First-principles data

Task: estimate the N12 result for the (010) face of UReB4 (Cmmm, orthorhombic) (4.6 Å thick film).
Answer: electronic DOS in a window of about ±0.2 eV centered on the Fermi energy 0.827 states/eV per atom

Q: What does r²SCAN give for vanadium tetraphosphide (VP4) (C2/m, monoclinic)?
A: The electronic DOS in a window of about ±0.2 eV centered on the Fermi energy is 0.382 states/eV per atom.

Q: What does r²SCAN give for Gd2Au2Sn (P4/mbm, tetragonal)?
A: The electronic DOS in a window of about ±0.2 eV centered on the Fermi energy is 0.455 states/eV per atom, the electron spin polarization in an energy window around E_F is -8.56 % and the maximum spin magnetic moment on a single atom is 6.839 Bohr magnetons.

Task: estimate the HSE12s result for the (010) face of SrLaGa2 (P21/m, monoclinic) (8.7 Å thick film).
Answer: electronic DOS in a window of about ±0.2 eV centered on the Fermi energy 0.762 states/eV per atom

Task: estimate the HSE06 result for Mg3CuAl3Ge2 (P-62m, hexagonal).
Answer: electronic DOS in a window of about ±0.2 eV centered on the Fermi energy 0.272 states/eV per atom

Task: estimate the AM05 result for AgCu5 (Amm2, orthorhombic).
Answer: electronic DOS in a window of about ±0.2 eV centered on the Fermi energy 0.307 states/eV per atom

Q: What does r2SCAN+SOC give for USiS (P4/nmm, tetragonal)?
A: The electronic DOS in a window of about ±0.2 eV centered on the Fermi energy is 0.614 states/eV per atom, the maximum spin magnetic moment on a single atom is 1.686 Bohr magnetons and the largest magnitude of the atomic orbital moment μ_L is 1.396 Bohr magnetons.

Task: estimate the r²SCAN result for the (0001) face of gallium(III) antimonide (GaSb) (R-3m, rhombohedral) (14.2 Å thick film).
Answer: electronic DOS in a window of about ±0.2 eV centered on the Fermi energy 0.602 states/eV per atom

Q: What does BLYP give for the (101) face of V8Ru (I4/mmm, tetragonal) (5.6 Å thick film)?
A: The electronic DOS in a window of about ±0.2 eV centered on the Fermi energy is 1.422 states/eV per atom.

Q: What does mBEEF give for the (100) face of Ir2PdSi2 (P4/mbm, tetragonal) (7.0 Å thick film)?
A: The electronic DOS in a window of about ±0.2 eV centered on the Fermi energy is 0.482 states/eV per atom.

Q: What does LDA give for the (101) surface of TiNi3Zn2 (P4/mmm) (10.5 Å film)?
A: The electronic DOS in a window of about ±0.2 eV centered on the Fermi energy is 0.771 states/eV per atom.

Task: estimate the HSE06 result for the (11-20) surface of YHf2N3 (P-3m1) (8.1 Å film).
Answer: electronic DOS in a window of about ±0.2 eV centered on the Fermi energy 0.226 states/eV per atom